trigonal Cu2Ga2ScY (space group P-3m1) / GGA-PBEsol (remark: without LO-TO splitting) / highest-frequency Γ mode without LO–TO splitting: 243 cm^-1